corundum (aluminium oxide), vacancy–fluorine defect pair (V<sub>O</sub>–F<sub>O</sub>), total magnetization (μB): 1 for q = 0, 0 for q = -1 by DD-r2SCAN (remark: such barriers missed their lab check, and real ones can be far lower) → classical electron-capture energy barrier from the crossing of the configuration-coordinate curves, initial charge 0 0.03 eV, electron capture barrier from Marcus theory (initial charge state 0) 0.03 eV
iPrOH adsorbed on bare β-Si3N4(0001), coverage 0.67 per nm², reacted: split into C3H7O (on Si) and H (on N), 1 O-H bond opened by ωB97M-V//r2SCAN+rVV10 (remark: not checked against measurements; the surface is metastable, as it has a lower form; other products may be lower) → reactive adsorption energy from the gas (negative if exothermic) -4.08 eV
HfF<sub>4</sub>(-111) facet, reaction Hf(CH3)4* → Hf vacancy + Hf(CH3)4(g) at a top Hf atom (originally bonded to 6 F), lateral cell area of 1.78 nm² by rev-vdW-DF2//r2SCAN+rVV10 (remark: not checked against measurements) → E<sub>des</sub> of the etch product 1.15 eV
fluorine-terminated m-HfO<sub>2</sub>(001) with a bridging F density of 7.6 nm⁻², C atom (bonded to H and 2 C) of intact adsorbed acetylacetone (enol), adsorbed at an areal density of 0.95/nm² by PBEsol ΔSCF on r2SCAN+rVV10 geometries (remark: its lab check passed, but had no case like this; one of several forms of this termination; the surface is metastable, as it has a lower form) → E<sub>B</sub>(C 1s) (adsorbate-free surface E<sub>vac</sub> = 0, calibrated to one experimental line) 290.79 eV
amorphous Al<sub>2</sub>O<sub>3</sub> with an amorphous HfO<sub>2</sub> overlayer, O atom (bonded to 3 Al at 1.75 to 1.93 Å; 1.2 Å from the defect's centre; 3.1 Å into the amorphous Al2O3 from the interface) at an O vacancy (charge +2; 3.1 Å into the amorphous Al2O3 from the interface) in a stack by r2SCAN ΔSCF on HSE06 geometries (remark: atoms' shifts narrowly missed their lab check; one small model of the interface; atoms move off their sites; the defect has rebonded away from its first site) → O 1s core-level shift relative to the same atom in the defect-free structure 1.34 eV
amorphous In-Ga-Zn oxide (In:Ga:Zn = 5:1:6), O atom (neighbours Zn at 1.94 Å (which has 4 O), Zn at 2.08 Å (5 O), In at 2.12 Å (6 O)), defect-free, quenched sample 7, 1 eV broadening, energy scale calibrated to ZnO's measured peak by r2SCAN with half a core hole (remark: not checked against measurements; a learned potential made the glass) → O K-edge absorption cross section at the 1st of 5 peaks 1.25 Mb, O K-edge XANES peak height (absolute cross section, 2nd of 5 peaks) 0.82 Mb, O K-edge absorption cross section at the 3rd of 5 peaks 0.79 Mb, oxygen K-edge X-ray absorption cross section at peak 4 of 5 0.45 Mb, oxygen K-edge X-ray absorption cross section at peak 5 of 5 0.46 Mb
Ru(acac)2(CO)2 adsorbed on Ru(10-15) precovered with 5.9 CO per nm², 1.69 nm² cell, acac: acetylacetonate by rev-vdW-DF2 (remark: this method missed its lab check on clean surfaces; an adsorbed state may be short-lived; it binds differently on the clean surface) → shift in adsorption energy vs. the clean surface (positive if weaker) 0.76 eV
bare TiN(100), F atom (bonded to C, and to Ti of the surface; one of 2 alike) of intact adsorbed CF2, coverage 0.86 per nm² by r2SCAN ΔSCF on r2SCAN+rVV10 geometries (remark: its lab check passed, but had no case like this) → F 1s core-level binding energy (CLBE, Fermi-level reference, aligned to one measured peak) 686.44 eV
4H-silicon carbide (P6<sub>3</sub>mc), substitutional rhodium on the silicon site, 4H polytype, charge 0, spin 1/2, on the hexagonal site of Si, about Cs symmetry, nucleus: Rh with 4 C at 1.98 to 2.06 Å, part of the defect and with the most spin by DD-PBE0 on HSE06 geometries (remark: transition-metal guests' couplings missed their lab check; the orbital term is left out, and may be large) → A<sub>iso</sub>(¹⁰³Rh) 18.3 MHz, anisotropic ¹⁰³Rh hyperfine constant b (A∥ = a + 2b) -22.4 MHz
gas-phase Pd(OH)(hfac) → Pd(OH) + hfac, hfac: hexafluoroacetylacetonato by r2SCAN-D4//ωB97X-D3(BJ) (remark: not checked against measurements) → BDE(0 K) 3.39 eV
MgZn3Se4 (P-43m), Sn on Zn's site, an ordered alloy by DFT-HSE06 → highest thermodynamically stable charge state 2 e, lowest stable charge state 0.00 e
monoclinic zirconium oxide, nitrogen in an interstitial position, total magnetization (μB): 0 for q = +3, 1 for q = +2 by DFT-HSE06 (remark: the host also self-traps holes; such energies were too low in their lab check) → vertical photoionization energy for hole emission from charge state +3 2.57 eV